Simulation summary

We ran TM on Sr4Ir4Ga2SiGe (I4mm) and found that its near-Fermi-level density of states (DOS, window half-width ≈ 0.4 eV) is 0.488 states/eV per atom.
We ran DFT-r2SCAN on Ti2CoNiGe2 (Pmc21) and found that its near-Fermi-level density of states (DOS, window half-width ≈ 0.4 eV) is 0.678 states/eV per atom, its Hill-averaged shear modulus GH is 89.24 GPa, its VRH Young's modulus is 228.8 GPa, its ν (Hill average) is 0.282, its isotropic aggregate VP is 6.353 km/s and its transverse sound velocity vt of the polycrystalline aggregate is 3.501 km/s.